C2/c Ta2O5(110) on Cm AlGa3N4(010) [wurtzite (11-20)]; r²SCAN+rVV10; W$_{sep}$: 1.54 J m-2; minimum interfacial distance: 1.80 Å; interface dipole potential step ΔV: -0.16 eV
Al$_{0.625}$Ga$_{0.375}$N/In$_{0.125}$Al$_{0.875}$N heterojunction, (0001) orientation, at the in-plane lattice constant of AlN; HSE06 + spin-orbit coupling (remark: this method failed a lab check: barrier for holes); valence-band offset (Al$_{0.625}$Ga$_{0.375}$N minus In$_{0.125}$Al$_{0.875}$N): -0.052 eV
anti-K2NiF4-type Ca$_{4}$P$_{2}$O(110)/cubic titanium cobalt antimonide (110) interface; r²SCAN+rVV10; W$_{sep}$: 1.24 J m-2; minimum interfacial distance: 2.42 Å; interface dipole potential step ΔV: -2.59 eV
rhombohedral alumina(01-12)/orthorhombic silver metasilicate (010) heterostructure; r²SCAN+rVV10 with HSE06 band edges; valence-band offset (Al$_{2}$O$_{3}$ minus Ag$_{2}$SiO$_{3}$): -1.00 eV; conduction-band offset (Al$_{2}$O$_{3}$ minus Ag$_{2}$SiO$_{3}$): 5.18 eV
CdZnTe$_{2}$(001)/Ti$_{2}$AlN interface; r²SCAN with HSE06 band edges (remark: this method failed a lab check: a barrier's change between two contacts on one III–V crystal; this method failed a lab check: a barrier's change between two nitrides or other such compounds on Si or Ge); Φ$_{Bn}$: 0.67 eV; Φ$_{Bp}$: 0.81 eV
In$_{0.25}$Al$_{0.3125}$Ga$_{0.4375}$N/In$_{0.0625}$Al$_{0.625}$Ga$_{0.3125}$N heterojunction, (0001) orientation, at the in-plane lattice constant of ZnO; HSE06 + spin-orbit coupling; conduction-band offset (In$_{0.0625}$Al$_{0.625}$Ga$_{0.3125}$N minus In$_{0.25}$Al$_{0.3125}$Ga$_{0.4375}$N): 0.796 eV; calculated band gap of In$_{0.25}$Al$_{0.3125}$Ga$_{0.4375}$N: 2.881 eV; calculated band gap of In$_{0.0625}$Al$_{0.625}$Ga$_{0.3125}$N: 3.950 eV
Si$_{0.4375}$Ge$_{0.5625}$/Si$_{0.96875}$Sn$_{0.03125}$ heterojunction, (001) orientation, at the in-plane lattice constant of Si; HSE06 + spin-orbit coupling; conduction-band offset (Si$_{0.96875}$Sn$_{0.03125}$ minus Si$_{0.4375}$Ge$_{0.5625}$): -0.209 eV; valence-band offset (Si$_{0.4375}$Ge$_{0.5625}$ minus Si$_{0.96875}$Sn$_{0.03125}$): 0.446 eV; calculated band gap of Si$_{0.4375}$Ge$_{0.5625}$: 0.733 eV; calculated band gap of Si$_{0.96875}$Sn$_{0.03125}$: 0.971 eV
t-ZrO$_{2}$(100)/monoclinic ScAl$_{3}$N$_{4}$(010) [wurtzite (11-20)] heterostructure; r²SCAN+rVV10 with HSE06 band edges; valence-band offset (ZrO$_{2}$ minus ScAl$_{3}$N$_{4}$): -1.63 eV; conduction-band offset (ZrO$_{2}$ minus ScAl$_{3}$N$_{4}$): -0.98 eV
Al$_{0.5}$Ga$_{0.5}$Sb/Hg$_{0.5}$Zn$_{0.5}$Se$_{0.3125}$Te$_{0.6875}$ heterojunction, (110) orientation, at the in-plane lattice constant of GaSb; HSE06 + spin-orbit coupling; valence-band offset (Al$_{0.5}$Ga$_{0.5}$Sb minus Hg$_{0.5}$Zn$_{0.5}$Se$_{0.3125}$Te$_{0.6875}$): 0.278 eV; calculated band gap of Al$_{0.5}$Ga$_{0.5}$Sb: 1.152 eV; calculated band gap of Hg$_{0.5}$Zn$_{0.5}$Se$_{0.3125}$Te$_{0.6875}$: 0.587 eV
CoSi$_{2}$(001)/Si$_{0.5}$Ge$_{0.5}$(001) heterojunction with Pd replacing Co at the interface, 1.62×10¹⁴ atoms/cm²; HSE06 hybrid DFT (remark: the contact is strongly strained; an idealized interface; the same calculation in r2SCAN failed its lab check); energy difference (Co site in the 3rd atomic plane of CoSi$_{2}$ minus main interface site): 0.00 eV; relative energy (Co site in bulk-like CoSi$_{2}$ vs. main interface site): -0.23 eV
single-layer bismuth oxyiodide in contact with titanium ditelluride; r²SCAN+rVV10; rigid work of separation: 0.219 J m-2; equilibrium interlayer distance d$_{eq}$: 3.724 Å; work function Φ of the contact: 5.073 eV; VL shift on addition of the two-dimensional layer: -0.099 eV
aluminum nitride (0001)/YRh interface; r2SCAN meta-GGA; specific interfacial energy: 1.53 J m-2
Cd0.8125Mg0.1875S0.8125Te0.1875/In0.5Ga0.5As0.625Sb0.375 on InAs(110); HSE06 + spin-orbit coupling (remark: this method failed a lab check: barrier for electrons); conduction-band offset (In$_{0.5}$Ga$_{0.5}$As$_{0.625}$Sb$_{0.375}$ minus Cd$_{0.8125}$Mg$_{0.1875}$S$_{0.8125}$Te$_{0.1875}$): -0.206 eV
germanium(111)/LaPd$_{5}$ interface; r2SCAN meta-GGA; specific interfacial energy: -0.74 J m-2
cubic tantalum nitride (100)/cubic MgSe$_{2}$(100) interface; r²SCAN+rVV10 (remark: this method failed a lab check: work of separation); W$_{sep}$: 1.28 J m-2
AlGaN$_{2}$(000-1)/aluminum interface; r2SCAN meta-GGA; specific interfacial energy: -3.06 J m-2
In$_{0.375}$Al$_{0.625}$Sb/In$_{0.75}$Ga$_{0.25}$Sb heterojunction, (001) orientation, at the in-plane lattice constant of InAs$_{0.25}$Sb$_{0.75}$; HSE06 + spin-orbit coupling; conduction-band offset (In$_{0.75}$Ga$_{0.25}$Sb minus In$_{0.375}$Al$_{0.625}$Sb): -0.732 eV; valence-band offset (In$_{0.375}$Al$_{0.625}$Sb minus In$_{0.75}$Ga$_{0.25}$Sb): -0.203 eV; calculated band gap of In$_{0.375}$Al$_{0.625}$Sb: 1.019 eV; calculated band gap of In$_{0.75}$Ga$_{0.25}$Sb: 0.084 eV
film of cubic YPd$_{3}$(100) on tetragonal magnesium fluoride (100); r²SCAN+rVV10 with HSE06 band edges (remark: this method failed a lab check: a barrier's change between two metals on one substrate); Φ$_{Bn}$: 1.89 eV; Φ$_{Bp}$: 7.74 eV
half-Heusler TaRuSb(110)/rhombohedral BiAlO$_{3}$(11-20) heterostructure; r²SCAN+rVV10 with HSE06 band edges; valence-band offset (TaRuSb minus BiAlO$_{3}$): 2.23 eV
crystalline Mo$_{3}$YN$_{4}$/a-HfO$_{2}$ gate stack, with 7 O/nm² at the interface; r2SCAN meta-GGA (remark: a learned potential made the glass); vacuum WF of the gate electrode with the dielectric removed: 3.718 eV
face-centered cubic aluminum(111)/α-Ti$_{3}$AlC$_{2}$(0001) interface; r²SCAN+rVV10; W$_{sep}$: 3.64 J m-2; minimum interfacial distance: 2.68 Å; ΔΦ (Al relative to Ti$_{3}$AlC$_{2}$): -0.71 eV
cubic ScPt(110)/trigonal calcium metaantimonate (11-20) interface; r²SCAN+rVV10; minimum interfacial distance: 1.95 Å; interface dipole potential step ΔV: -1.25 eV
film of hexagonal titanium(10-10) on high-temperature barium metasilicate (001); r²SCAN+rVV10 with HSE06 band edges (remark: this method failed a lab check: a barrier's change between two metals on one substrate); Φ$_{Bn}$: 0.34 eV; Φ$_{Bp}$: 6.12 eV
diamond(100)/Sc$_{3}$CoC$_{4}$ interface; r2SCAN meta-GGA; specific interfacial energy: 3.28 J m-2
CsCl-type HoMg(100)/sulvanite-type copper tantalum telluride (100) interface; r²SCAN+rVV10; minimum interfacial distance: 2.62 Å; interface dipole potential step ΔV: -1.10 eV
Pm-3m SrTiO3(110) on I-42d ZnGeAs2(110); r²SCAN+rVV10; W$_{sep}$: 1.13 J m-2; minimum interfacial distance: 1.87 Å; interface dipole potential step ΔV: -1.44 eV
cubic boron arsenide (110)/rhombohedral ZnPtF$_{6}$(01-12) heterostructure; r²SCAN+rVV10 with HSE06 band edges; valence-band offset (BAs minus ZnPtF$_{6}$): 2.21 eV; conduction-band offset (BAs minus ZnPtF$_{6}$): -0.30 eV
AlAs$_{0.0625}$P$_{0.9375}$/In$_{0.1875}$Al$_{0.375}$Ga$_{0.4375}$P heterojunction, (001) orientation, at the in-plane lattice constant of Al$_{0.5625}$Ga$_{0.4375}$P; HSE06 + spin-orbit coupling; conduction-band offset (In$_{0.1875}$Al$_{0.375}$Ga$_{0.4375}$P minus AlAs$_{0.0625}$P$_{0.9375}$): 0.315 eV; valence-band offset (AlAs$_{0.0625}$P$_{0.9375}$ minus In$_{0.1875}$Al$_{0.375}$Ga$_{0.4375}$P): -0.386 eV; calculated band gap of AlAs$_{0.0625}$P$_{0.9375}$: 2.163 eV; calculated band gap of In$_{0.1875}$Al$_{0.375}$Ga$_{0.4375}$P: 2.092 eV
6H-SiC(0001)/zirconium disilicide interface; r²SCAN with HSE06 band edges (remark: this method failed its lab check); Φ$_{Bn}$: 1.17 eV; Φ$_{Bp}$: 1.74 eV
rhombohedral indium monoselenide (0001)/α-GaGeTe(0001) heterostructure; r²SCAN+rVV10 with HSE06 band edges; valence-band offset (InSe minus GaGeTe): -0.93 eV; conduction-band offset (InSe minus GaGeTe): -0.61 eV
orthorhombic perovskite gadolinium orthogallate (100)/orthorhombic perovskite yttrium scandate (100) heterostructure; r²SCAN+rVV10 with HSE06 band edges (remark: 4f levels left out); valence-band offset (GdGaO$_{3}$ minus YScO$_{3}$): -0.27 eV; conduction-band offset (GdGaO$_{3}$ minus YScO$_{3}$): -0.75 eV
tetragonal NbPd$_{3}$(001)/orthorhombic strontium pyroniobate (010) interface; r²SCAN+rVV10; minimum interfacial distance: 1.96 Å; interface dipole potential step ΔV: 1.24 eV